Calculated properties

Task: estimate the DFT (r2SCAN) result for Sc2AgZn16 (R3m).
Answer: occupation n_3d per Sc atom 2.3, occupied Sc 3d band center relative to the Fermi level -1.56 eV, occupation n_4d per Ag atom 9.8, occupied Ag 4d band center relative to the Fermi level -5.40 eV, occupation n_3d per Zn atom 10 and occupied Zn 3d band center relative to the Fermi level -7.85 eV

Q: What does DFT (r2SCAN) give for ZrMn4Al (F-43m)?
A: The C11 is 121 GPa, the C12 is 15.8 GPa and the C44 is 79.0 GPa.

Q: What does DFT (r2SCAN) give for monoclinic Au2Pd6Sb (C2/m, #12)?
A: The real part of the dielectric function at 633 nm is -12 and the Im(ε) at 633 nm is 20.

Task: estimate the r²SCAN+rVV10 result for monoclinic CrPSe4 (C2/m, #12).
Answer: band gap pressure coefficient -33.6 meV/GPa, calculated V(dE_g/dV) 0.82 eV, calculated direct-gap volume deformation potential aV 0.82 eV, fractional change in magnetic moment per fractional change in volume 0.17 and modulus of hydrostatic compression 24.5 GPa

Q: What does DFT (r2SCAN) give for orthorhombic AlAu2V9 (Pmmm, #47)?
A: The calculated band gap with SOC is 0.00 eV.

Task: estimate the DFT (r2SCAN) result for trigonal Au2Mg7 (P-3m1, #164).
Answer: 5d-projected local density of states at the Fermi level per eV per gold atom 0.029

Task: estimate the DFT (r2SCAN) result for LaAuZnGa2 (I-4m2).
Answer: N(EF) with SOC 0.34 per eV per atom

Q: What does r²SCAN+rVV10 give for monoclinic C10H24N2O2 (P2_1, #4)?
A: The C46 is -0.3 GPa.

Q: What does r²SCAN+rVV10 give for orthorhombic PbBa3Te4 (Pmmm, #47)?
A: The electron effective mass along b is 0.076 m_e and the electron effective mass along the a axis is 1.6 m_e.

Q: What does DFT (r2SCAN) give for rhombohedral Sc8CO4N3 (R-3m, #166)?
A: The Drude plasma energy ħΩ_p is 5.33 eV, the Fermi velocity vF (rms) is 7.28 ×10⁵ m/s, the ρλ is 12.8 ×10⁻¹⁶ Ω m², the lowest plasma frequency ωp is 4.98 eV, the largest principal plasma frequency is 5.50 eV and the figure of merit ρλ along the optimal transport axis is 12.4 ×10⁻¹⁶ Ω m².

Task: estimate the r²SCAN+U+rVV10 result for trigonal Mn2NiO8 (P-3, #147).
Answer: electron DOS effective mass 2.0 m_e, CB effective density of states at 300 K 6.9e+19 cm^-3, ΔE to next CB (same spin) 0.37 eV, energy of the opposite-spin conduction band minimum above the CBM 0.23 eV, hole mass 2.3 m_e and hole DOS effective mass 4.3 m_e

Q: What does DFT (r2SCAN) give for hexagonal Al3CuV2 (P6_3/mmc, #194)?
A: The formation energy is -0.3 eV per atom.